DFT results

formula & space group & case & functional & remark & M$_{tot}$ per cell [μB] & largest local magnetic moment (spin contribution) [μB] \\
\hline
ordered Mg$_{0.5}$Zn$_{0.5}$SiO$_3$ & R3 & point defect Sb$_{\mathrm{Mg}}$, substituted fraction x = 1/4 & PBEsol & - & 0.998 & 0.169 \\
ordered WS$_{0.25}$Se$_{1.75}$ & P3m1 & point defect Bi$_{\mathrm{Se}}$ (site 2 of 7), substituted fraction x = 1/21 & RPBE & doubtful: the moment doesn't fit the electron count, so bands are partly filled on this k-mesh & 0.625 & 0.078 \\